Simulation summary

Compound  Space group  Case  Method  Remark  Result
wurtzite ZnO  -  S_{O}-V_{Zn} complex, -1 charge state, S = 1/2, symmetry close to Cs  r²SCAN on HSE06 geometries  this charge is never the stable one  net spin on all the O atoms 0.48 electrons; net spin on all the S atoms 0.43 electrons; net spin on all the Zn atoms 0.10 electrons
monoclinic ZrO2  -  C_{O}-Si_{Zr} complex, charge -1, spin 1/2, on the O site with 4 Zr at a mean 2.21 Å, about C1 symmetry, nucleus: Zr with 6 O at 2.07 to 2.31 Å and 1 C at 2.57 Å, 2.57 Å from the atom with the most spin  DD-PBE0 on HSE06 geometries  this charge is never the stable one; the isotropic part lacks core polarization  axial ⁹¹Zr hyperfine coupling b (A∥ = a + 2b) -2.46 MHz
subsurface interstitial C under the stepped Ru(10-15) surface  -  1.0 C atoms/nm², most stable site 2.15 to 4.3 Å deep  rev-vdW-DF2  -  largest displacement of a host atom 0.14 Å; strain energy of the host lattice 0.78 eV
4H-SiC  P63mc  vanadium (V, which isn't a vacancy) on Si's site next to a vacancy of C, on the hexagonal site of C and the quasi-cubic site of Si, net spin 0 μB at charge -1 and 1 μB at charge -2, in a metastable form at charge -1  DD-r²SCAN  may be a broken-symmetry spin state; such values missed their lab check  vertical emission energy if radiative (electron capture at charge -1) 0.64 eV; vertical photoionization energy (electron release from charge -2) 1.51 eV; vertical emission energy if radiative (hole capture at charge -2) 1.99 eV; vertical photoionization energy (hole release from charge -1) 2.87 eV
extra hydrogen atom in an interstitial position near the boundary between HfO2/SiO2 and the (001) face of Si0.75Ge0.25 strained to match silicon  -  0.6 Å into the Si0.75Ge0.25 from interface 1, the upper (001) face of Si0.75Ge0.25 against SiO2, bonded to 2 Si at charge +1, bonded to 1 Si at charge -1  HSE06  one site in one model; its rebonding leaves an atom further out short of a bond  net spin moment (charge state -1) 0.00 μB; length of the H atom's shortest bond, to Si (charge state -1) 1.526 Å; intrinsic atomic orbital (IAO) charge of the H atom (charge state -1) -0.16 e
the aqueous equilibrium [Bi(CH3N5)(OH)(H2O)5]²⁺ ⇌ [Bi(CH3N5)(OH)2(H2O)3]⁺ + H2O + H⁺  -  ligand, in any protonation state: 5-aminotetrazolate  r²SCAN-D4/SMD//B3LYP-D4 with no outer waters and a literature proton hydration energy  the same calculation in ωB97M-V/SMD missed its lab check; the method's mean absolute error on like measurements is 4.0 log units  pKa at 25 °C 1.1
amorphous In-Ga-Zn oxide (In:Ga:Zn = 3:2:1)  -  O atom (bonded to 1 In and 2 Ga; 2.97 Å from the defect) at an O vacancy holding one H (charge -1; as H on metal; the missing O was bonded to 1 In, 1 Ga and 1 Zn; nearest metals In at 1.7 Å, Ga at 1.8 Å, Ga at 2.7 Å, Ga at 3.1 Å and In at 3.7 Å)  r2SCAN  not checked against measurements; a learned potential made the glass; metals trap two of the electrons, and in HSE06 such forms are almost never as stable as charge +1; includes a lasting rearrangement of the glass; without the cell's charged background, about 0.2 eV higher per unit of positive charge; with the core hole its sign may differ  initial-state O 1s binding-energy shift (relative to its element's mean in the defect-free film) 0.17 eV; initial-state O 1s binding-energy shift (relative to the same atom without the defect) 0.26 eV
diamond cubic Si  Fd-3m  Ge on Si's site next to Se on Si's site, net spin 1 μB at charge +1 and 0 μB at charge 0  HSE06  -  mass-weighted displacement ΔQ between the charge states (+1/0) 0.36 amu^½ Å; largest displacement of an atom between the charge states (+1/0) 0.02 Å